Calculated properties

At the r²SCAN+rVV10//rev-vdW-DF2 level, RhCl(CO) adsorbed on Rh(111) already carrying 4.0 I adatoms per square nanometre (lateral cell area: 1.01 nm²) (remark: the same calculation in rev-vdW-DF2 missed its lab check on clean surfaces; the slab's lower magnetic state isn't used) shows an E_f [Rh(s)/CH4(g)/H2O(g)/HCl(g)/H2(g) references] of 0.71 eV and a ΔE_ads relative to the clean surface (positive = weaker adsorption) of 0.34 eV. According to RPBE//rev-vdW-DF2, MoF adsorbed on Mo(110) already carrying 7.1 N adatoms per square nanometre (lateral cell area: 1.12 nm²) (remark: the same calculation in rev-vdW-DF2 missed its lab check on clean surfaces) has a formation energy w.r.t. Mo(s) + HF(g) + H2(g) of -0.72 eV and a ΔE_ads relative to the clean surface (positive = weaker adsorption) of -0.37 eV. According to DD-PBE0, a water molecule taken up intact or as two OH groups by a loosely packed amorphous InGaZnO4 network of density 5.24 g/cm³ (at a site beside a void where it rests at charge 0 as two hydroxyls, with O bonded to Zn at 2.10 Å, Zn at 2.25 Å, In at 2.26 Å, and O bonded to Ga at 1.93 Å, Zn at 1.95 Å, Fermi level at the conduction band minimum, against water vapour) (remark: a learned potential made the glass; not checked against measurements, and a related check on crystals missed; without dispersion; one site in one model) has a defect formation energy E^f[X^q] for q = 0 of -0.90 eV. According to RPBE//rev-vdW-DF2, COH adsorbed on the Ni/Si-terminated NiSi(111) surface (remark: the same calculation in rev-vdW-DF2 missed its lab check) has a formation energy referenced to gas-phase CH4, H2O and H2 of 2.61 eV. According to rev-vdW-DF2, COH on the Mo/Si-terminated (110) surface of tetragonal MoSi2 (remark: this method missed its lab check) has a formation energy referenced to gas-phase CH4, H2O and H2 of 1.29 eV. According to rev-vdW-DF2, SiN(C(CH3)(NCH3))(CH3) adsorbed at the (111) facet of Cu (remark: this method missed its lab check) has a formation energy referenced to gas-phase CH4, NH3, SiH4 and H2 of 3.59 eV. At the r²SCAN+rVV10//rev-vdW-DF2 level, Mo(PF3)2/β-Mo2N(001) (mixed Mo/N termination) (remark: the same calculation in rev-vdW-DF2 missed its lab check; some starts fell apart, so it may be short-lived) shows a formation energy (reference phases: Mo(s), HF(g), PH3(g), H2(g)) of -5.13 eV. According to r²SCAN+rVV10//rev-vdW-DF2, Ru(C6H6)_ads on ruthenium (0001) (remark: the same calculation in rev-vdW-DF2 missed its lab check) has a formation energy w.r.t. Ru(s) + CH4(g) + H2(g) of 6.31 eV. According to RPBE on r²SCAN geometries, a vacancy of W in amorphous W64B20N16 (mean over sites) (remark: not checked against measurements; a learned potential made the glass; sites were chosen for an easy hop of the host's atom) has a vacancy formation energy relative to bulk W of 1.80 eV. At the HSE06 hybrid DFT level, nitrogen substituting for oxygen in amorphous gallium zinc oxide with Ga:Zn = 1:2 (n-type limit (EF at the CBM), chemical potentials set by ½N2 and ½O2, original first shell of the O site: Ga at 1.85 Å, Zn at 1.97, 2.02 and 2.12 Å) (remark: a learned potential made the glass; not checked against measurements, and a related check on crystals missed; one site in one model) shows a defect formation energy E^f[X^q] for q = +1 of 6.35 eV and a defect formation energy E^f[X^q] for q = -1 of 4.02 eV. According to RPBE//rev-vdW-DF2, SiH2SiH2 adsorbed on the Si-terminated NiSi2(111) surface (remark: the same calculation in rev-vdW-DF2 missed its lab check) has a formation energy referenced to gas-phase SiH4 and H2 of -0.40 eV. According to rev-vdW-DF2, CH3NC adsorbed on Ru/Si-terminated CsCl-type RuSi(110) (remark: this method missed its lab check) has a formation energy referenced to gas-phase CH4, NH3 and H2 of 2.55 eV. At the rev-vdW-DF2 level, BNB_ads on iridium (111) (remark: this method missed its lab check) shows a formation energy referenced to gas-phase BH3, NH3 and H2 of -2.99 eV. According to DD-PBE0, an interstitial O2 molecule in amorphous In-Ga oxide (In:Ga = 1:2) (at a site beside a void where it rests at charge 0 as a triplet O2 molecule, with O bonded to In at 2.48 Å, and O bonded to no metal, Fermi level at the conduction band minimum, against O2 gas) (remark: a learned potential made the glass; not checked against measurements, and a related check on crystals missed; without dispersion; one site in one model) has a defect formation energy E^f[X^q] for q = 0 of 1.74 eV, a defect formation energy E^f[X^q] for q = -1 of 0.49 eV and a defect formation energy E^f[X^q] for q = -2 of -0.69 eV. According to HISS, O_i in a-In-Ga-Zn-O (In:Ga:Zn = 4:1:1) (at a site where it rests at charge 0 as a peroxide ion, with O bonded to In at 2.22 Å, In at 2.30 Å, In at 2.30 Å, and O bonded to In at 2.16 Å, In at 2.17 Å, Fermi level at the conduction band minimum, against ½O2) (remark: a learned potential made the glass; not checked against measurements, and a related check on crystals missed; one site in one model; includes a lasting rearrangement of the glass) has a defect formation energy E^f[X^q] for q = 0 of 0.56 eV and a defect formation energy E^f[X^q] for q = -2 of -1.68 eV. According to r2SCAN meta-GGA, copper vacancy defect in the amorphous phase of Cu50Zr50 (site-averaged) (remark: not checked against measurements; a learned potential made the glass; sites were chosen for an easy hop of the host's atom) has a vacancy formation energy relative to bulk Cu of 1.26 eV. According to optB88-vdW//rev-vdW-DF2, surface-bound WCl2 on silicon-terminated tetragonal WSi2(112) (remark: the same calculation in rev-vdW-DF2 missed its lab check) has a formation energy w.r.t. W(s) + HCl(g) + H2(g) of -2.30 eV. At the RPBE//rev-vdW-DF2 level, CH3C(O)CC(CH3)O adsorbed on the Al/Ni-terminated NiAl(110) surface (remark: the same calculation in rev-vdW-DF2 missed its lab check) shows a formation energy referenced to gas-phase CH4, H2O and H2 of 6.21 eV. At the HSE06 hybrid DFT level, interstitial Cl in amorphous In-Ga-Zn oxide (In:Ga:Zn = 2:2:1) (at a site where it rests at charge -1 as a chloride ion, with Cl bonded to Ga at 2.30 Å, In at 2.64 Å, In at 2.80 Å, Fermi level at the conduction band minimum, against ½Cl2) (remark: a learned potential made the glass; not checked against measurements; one site in one model) shows a defect formation energy E^f[X^q] for q = -1 of -0.84 eV. At the RPBE//rev-vdW-DF2 level, Ti(cyclo[CCHCHCHCH])Cl3 adsorbed on Si-terminated C49-TiSi2(021) (axes a < c < b) (remark: the same calculation in rev-vdW-DF2 missed its lab check) shows a formation energy (reference phases: Ti(s), CH4(g), HCl(g), H2(g)) of 2.59 eV. According to rev-vdW-DF2, Ti(cyclo[CCHCHCHCHCH]) adsorbed on Si/Ti-terminated Ti5Si3(0001) (remark: this method missed its lab check; the program warned about an electronic state) has a formation energy w.r.t. Ti(s) + CH4(g) + H2(g) of 4.59 eV. According to HISS, one added water molecule (whole or as two hydroxyls) in amorphous In-Ga oxide (In:Ga = 1:1) (at a site beside a void where it rests at charge 0 as two hydroxyls, with O bonded to In at 2.16 Å, In at 2.16 Å, Ga at 2.17 Å, and O bonded to Ga at 2.09 Å, In at 2.18 Å, Fermi level at the conduction band minimum, against water vapour) (remark: a learned potential made the glass; not checked against measurements, and a related check on crystals missed; without dispersion; one site in one model) has a defect formation energy E^f[X^q] for q = 0 of -0.89 eV. According to HISS, interstitial F in amorphous In-Ga-Zn oxide (In:Ga:Zn = 4:2:3) (at a site where it rests at charge -1 as a fluoride ion, with F bonded to In at 2.23 Å, In at 2.25 Å, Zn at 2.49 Å, Fermi level at the conduction band minimum, against ½F2) (remark: a learned potential made the glass; not checked against measurements; one site in one model) has a defect formation energy E^f[X^q] for q = -1 of -3.06 eV. According to DD-PBE0, molecular N2 at an interstitial site in a-In-Ga-O (In:Ga atomic ratio 2:1) (void-edge site that at charge 0 holds an end-on N2 molecule, distal N not bonded to a metal, proximal N 2.35 Å from In, Fermi energy at the conduction band bottom, N2 gas as reference) (remark: a learned potential made the glass; not checked against measurements; without dispersion; one site in one model) has a defect formation energy E^f[X^q] for q = 0 of 1.45 eV. According to RPBE//rev-vdW-DF2, the Al(N(CH3)2)Cl surface species on RuAl(100) cut so that Al forms the outermost layer (remark: the same calculation in rev-vdW-DF2 missed its lab check) has an E_f [Al(s)/CH4(g)/NH3(g)/HCl(g)/H2(g) references] of 0.39 eV. At the r2SCAN meta-GGA level, a molecule of N2 occupying an interstice of the amorphous In2O3 network (averaged over sites bordering voids, Fermi level at the bottom of the conduction band, N2 gas as reference) (remark: a learned potential made the glass; not checked against measurements; without dispersion) shows a defect formation energy E^f[X^q] for q = 0 of 1.11 eV. At the HSE06 (relaxed in HSE06) level, fluorine substituting for oxygen in amorphous indium zinc oxide with In:Zn = 2:1 (n-type limit (EF at the CBM), chemical potentials set by ½F2 and ½O2, original first shell of the O site: Zn at 1.98 Å, In at 2.12, 2.12 and 2.59 Å) (remark: a learned potential made the glass; not checked against measurements; one site in one model) shows a defect formation energy E^f[X^q] for q = +1 of -1.55 eV. According to r²SCAN+rVV10//rev-vdW-DF2, SiCl adsorbed on the Co/Si-terminated CoSi(100) surface (remark: the same calculation in rev-vdW-DF2 missed its lab check; the slab's lower magnetic state isn't used) has a formation energy referenced to gas-phase SiH4, HCl and H2 of -1.51 eV. According to rev-vdW-DF2, Al(CH3CH(CH2)CH3)(CH3CH(CH3)O) adsorbed on Al-terminated Al3Ti(110) (remark: this method missed its lab check) has a formation energy (reference phases: Al(s), CH4(g), H2O(g), H2(g)) of 1.97 eV. At the optB88-vdW//rev-vdW-DF2 level, CCC adsorption on Si-terminated MnP-type RhSi(011), axes ordered b < a < c (remark: the same calculation in rev-vdW-DF2 missed its lab check) shows a formation energy referenced to gas-phase CH4 and H2 of 6.44 eV. According to r2SCAN meta-GGA, interstitial H atom in the vicinity of the a-SiO2/a-InGaZnO4 interface (amorphous SiO2 layer, 0.6 Å away from interface 2, bonded to 1 oxygen when the charge is +1 and to 1 silicon when it is -1, Fermi level at the top of the valence band of amorphous InGaZnO4, with respect to H2 molecules) (remark: one site in one model; its depth differs with its charge; not checked against measurements) has an E^f (q = -1) of 2.63 eV. At the r²SCAN+rVV10//rev-vdW-DF2 level, CH3C(CH2)N adsorbed on the Si-terminated CoSi2(111) surface (remark: the same calculation in rev-vdW-DF2 missed its lab check) shows a formation energy referenced to gas-phase CH4, NH3 and H2 of 2.35 eV.